Calculated properties

r²SCAN predicts that Ge on La's site in hexagonal La2O3 [P-3m1] (charge -3) (remark: such values missed their lab check, which had only other elements) has an initial-state La 3d binding-energy shift from the perfect crystal (mean over 2 atoms 3.5 Å from the defect's centre) of -0.03 eV, an initial-state La 3d binding-energy shift from the perfect crystal (one atom 3.6 Å from the defect's centre, the 4th highest in value of 4 sorts there) of -0.56 eV, an initial-state La 3d binding-energy shift from the perfect crystal (one atom 3.6 Å from the defect's centre, the 3rd highest in value of 4 sorts there) of -0.46 eV, an initial-state La 3d binding-energy shift from the perfect crystal (one atom 3.6 Å from the defect's centre, the 2nd highest in value of 4 sorts there) of -0.23 eV, an initial-state La 3d binding-energy shift from the perfect crystal (one atom 3.6 Å from the defect's centre, the highest in value of 4 sorts there) of 0.00 eV and an initial-state La 3d binding-energy shift from the perfect crystal (one atom 4.0 Å from the defect's centre) of -0.04 eV.